## amorphous indium gallium zinc oxide with an atomic ratio of In:Ga:Zn = 5:1:3, In atom (bonded to 5 O at 2.08 to 2.28 Å), pristine, quenched model 5
DFT (r2SCAN) results
remark: such values missed their lab check, which had only other elements; a learned potential made the glass; the sign means little, as η is near 1
nuclear quadrupole interaction constant C_Q(¹¹⁵In): -125 MHz
electric field gradient asymmetry parameter: 0.93

## aqueous-phase reaction between S(O)$_2$(OH)(OOH) and SiH(SiH$_3$)$_2$(OSiH$_3$) forming H$_2$SO$_4$ and SiH(SiH$_3$)(OSiH$_3$)$_2$, 1 molar in pure water, molecules treated as undissociated, explicit solvent omitted
DLPNO-CCSD(T)/CBS//B3LYP-D4 plus ωB97M-V/SMD solvation results
remark: checked against only a few measurements
free energy of reaction ΔG$_r$ (T = 25 °C): -557.0 kJ mol⁻¹

## rhombohedral LaAlO3 [R-3c], Hf on Al's site next to Sr on La's site, in its lowest form at each charge
hybrid DFT (HSE06) results
remark: rough, as the host's stress is far from linear; the supercell may bias an open shell's anisotropy; not checked against measurements
lowest principal value of the defect elastic dipole, q = +2, Fermi energy at the valence-band maximum (expansion positive): 16.2 eV
intermediate principal double-force moment of the defect (elastic dipole, positive = expansive), charge +2, Fermi level at the top of the valence band: 21.6 eV
most positive principal value of the elastic dipole tensor for charge state +2, Fermi level pinned at the VBM (positive for an expansive defect): 28.6 eV

## reaction Al(C2H5)2(EtCp)* → Al(C2H5)(EtCp)* + C2H5* on Al/Ru-terminated RuAl(110)
optB88-vdW//rev-vdW-DF2 results
remark: the same calculation in rev-vdW-DF2 missed its lab check; an adsorbate's ring lies on the surface, and has nearly left its metal
energy barrier for the surface reaction from the adsorbed initial state: 0.08 eV

## regular C-C bond with an additional N near the polar 4H-SiC/SiO$_2$ interface (model 4), in the 4H-SiC, 1.1 Å away from interface 1 with SiO$_2$, Si face (0001)
hybrid DFT (HSE06) results
remark: one site in one model; shallow levels aren't counted; the passivant doesn't stay bonded at the defect; the defect moves or rebonds away from this site; includes a wider rearrangement of the stack
q(E$_F$ = E$_{VBM}$), 4H-SiC: 1 e
equilibrium defect charge with E$_F$ aligned to the bottom of the conduction band of 4H-SiC: -1 e

## reaction Al(CH3)(Cp)* → Al(Cp)* + CH3* on Al-terminated D023-ZrAl3(110)
harmonic transition-state theory on optB88-vdW//rev-vdW-DF2 results
remark: the same calculation in rev-vdW-DF2 missed its lab check on barriers
base-10 logarithm of the forward reaction rate constant in s⁻¹ at 200 °C: 11.9
base-10 logarithm of the forward reaction rate constant in s⁻¹ at 300 °C: 12.0
base-10 logarithm of the forward reaction rate constant in s⁻¹ at 400 °C: 12.1
log10 of the reverse reaction rate per site in s⁻¹ at unit coverages and 300 °C: 11.0

## carbon-doped cubic BN (space group F-43m), 3.12% B-site substitution, 2.7×10²¹ cm⁻³, periodic impurity array (q = 0), undoped r2SCAN latt. params., site sym. 3m, w/o SOC
TASK on r2SCAN geometries results
remark: not checked against measurements; the conduction band edge is ill-defined
doping-induced conduction band edge shift ΔE$_c$ for the lowest split level (majority spin): -2.193 eV
spectral weight of the lowest-energy component of the split conduction band edge E$_c$ for majority-spin electrons: 9 %
2nd-lowest majority-spin CBM sublevel shift (doped minus undoped): 0.034 eV
spectral weight of the second-lowest CBM-derived level (majority spin): 66 %
doping shift of the third-lowest level of the split conduction-band edge in the majority-spin channel: 0.429 eV
majority-spin spectral weight of the third-lowest split conduction-band-edge level: 23 %

## amorphous ternary oxide containing indium and zinc in a mole ratio of 1 to 1, O atom (bonded to 3 In; 2.80 Å from the defect) at interstitial H (charge -1; as H on metal; nearest metals Zn at 1.7 Å, In at 1.9 Å, Zn at 2.9 Å, Zn at 3.3 Å and Zn at 3.4 Å)
DFT (r2SCAN) results
remark: not checked against measurements; a learned potential made the glass; usually not the lowest form at this charge; includes a lasting rearrangement of the glass; without the cell's charged background, about 0.2 eV higher per unit of positive charge; with the core hole its sign may differ
initial-state O 1s binding energy relative to the average for oxygen in the defect-free film: -0.24 eV
O 1s binding energy shift in the initial-state approximation, relative to the same atom without the defect: -0.22 eV

## second intermediate in the aqueous cleavage of the Si-Si bond of SiH3-SiH3 (a cluster model of silicon) by OH⁻, 2 further explicit waters, etchant at 1 mol/L, associative path; at this point: with the bond broken and a new group on the center
ωB97M-V/SMD//B3LYP-D4 results
intrinsic atomic orbital (IAO) charge on the Si center: 1.02 e
IAO partial charge of the leaving silicon atom: -0.27 e
Wiberg bond order of the new Si–O bond: 0.75

## BN [F$\bar{4}$3m], carbon at the boron position adjacent to magnesium at the boron position (C$_{B}$–Mg$_{B}$), charge +1, spin 1/2, about Cs symmetry, nucleus: B with 4 N at 1.53 to 1.57 Å, 1.53 Å from the atom with the most spin, mean of 2 alike
hybrid DFT (HSE06) results
remark: in a test radical the isotropic part was over 25% off the all-electron value
principal ¹¹B hyperfine coupling constant of smallest magnitude: -14.9 MHz
intermediate-magnitude principal value of the ¹¹B hyperfine tensor: -18.5 MHz
largest-magnitude principal value of A(¹¹B): -21.3 MHz
core-polarization contribution to the ¹¹B isotropic hyperfine coupling constant: 0.89 MHz

## amorphous ternary oxide containing indium and zinc in a mole ratio of 1 to 5, H atom (of a hydroxyl; nearest O at 0.969 and 2.07 Å; its O has Zn at 1.97 Å (which has 5 O), Zn at 2.05 Å (5 O), Zn at 2.09 Å (5 O)) at interstitial H (charge +1; as a hydroxyl; nearest metals Zn at 2.4 Å, Zn at 2.5 Å, Zn at 2.5 Å, Zn at 2.6 Å and Zn at 2.6 Å)
LAK on r2SCAN geometries results
remark: such values missed their lab check, which had only other elements; a learned potential made the glass; includes a lasting rearrangement of the glass
C_Q(²H): 0.280 MHz
electric field gradient asymmetry parameter: 0.03

## interstitial H in amorphous In-Ge oxide (In:Ge = 5:1), 155-atom sample no. 3
HISS results
remark: a learned potential made the glass; not checked against measurements
(+1/-1) transition level below the conduction band minimum (most stable site for each charge state, hydride only for charge -1): -0.73 eV
E$_C$ − ε(+1/-1) with each charge state at its lowest-energy site: -0.41 eV

## initially bare Pd(111), after adsorbing 1.3 Cl per nm², reaction HCl(g) → Cl(surface) + 1/2 H2(g), 0.79 nm² cell
rev-vdW-DF2//r2SCAN+rVV10 results
remark: r2SCAN+rVV10 missed its lab check; its electronic state is in doubt; r2SCAN+rVV10's magnetism here may be an artefact
cumulative average reaction energy up to this coverage, starting from zero: -0.99 eV

## AlN, germanium at the aluminum position adjacent to zinc at the aluminum position (Ge$_{Al}$–Zn$_{Al}$), charge -1, spin 1/2, about C1 symmetry, nucleus: Zn with 4 N at 2.01 to 2.06 Å, part of the defect, 3.24 Å from the atom with the most spin
PBEsol on HSE06 geometries results
remark: this charge is never the stable one
zinc-67 nuclear quadrupole coupling constant (NQCC): 4.50 MHz
integrated spin magnetization in the atom's Voronoi volume: 0.001 electrons

## a free-standing (101) film of 6 cation layers cut from tetragonal (P42/nmc) ZrO2, indexed on a 3.6 × 3.6 × 5.2 Å cell, bare, doped with 1 N for O and 1 F for O per 45 Å² cell, dopants in the outermost cation layer
PBEsol on r2SCAN+rVV10 geometries results
remark: the same calculation in r2SCAN+rVV10 missed its lab check
energy change on dopant segregation from the middle of the slab (negative if energetically preferred): -0.910 eV per N

## reaction Ru(dmbd)(CO)3* → Ru(dmbd)(CO)2* + CO* on Ru(10-15) precovered with 5.9 NH per nm², 1.69 nm² cell, dmbd: 2,3-dimethylbutadiene
optB88-vdW//rev-vdW-DF2 results
remark: the same calculation in rev-vdW-DF2 missed its lab check on clean surfaces' barriers; the barrier may be far too high, as the path may not begin at the reactant's lowest pose; the layer rearranges into a higher form than its reference, and a lower one may exist; the search may have missed a lower arrangement of the layer; the barrier may be far too high, as the top wasn't joined to the reactant; no saddle, as the path falls straight to the products
barrier along the proposed path, relative to the gas-phase reactant: -2.48 eV